First-principles data

Zr3ZnAl (space group #63) | r2SCAN | absorption cross section per particle volume (C_abs/V) for a small sphere immersed in water, 400 to 700 nm 12 μm²/μm³ | absorption cross section per particle volume (C_abs/V) for a small sphere immersed in water, 700 to 1350 nm 3.5 μm²/μm³
RuRhPd (space group P4/nmm) | r2SCAN | absorption cross section per particle volume (C_abs/V) for a small sphere immersed in water, 400 to 700 nm 7.1 μm²/μm³ | absorption cross section per particle volume (C_abs/V) for a small sphere immersed in water, 700 to 1350 nm 1.5 μm²/μm³
YRhGa3 (space group #221) | r2SCAN | absorption cross section per particle volume (C_abs/V) for a small sphere immersed in water, 400 to 700 nm 13 μm²/μm³ | absorption cross section per particle volume (C_abs/V) for a small sphere immersed in water, 700 to 1350 nm 5.7 μm²/μm³
TiTaCAs (space group P-6m2) | r2SCAN | absorption cross section per particle volume (C_abs/V) for a small sphere immersed in water, 400 to 700 nm 13 μm²/μm³ | absorption cross section per particle volume (C_abs/V) for a small sphere immersed in water, 700 to 1350 nm 4.3 μm²/μm³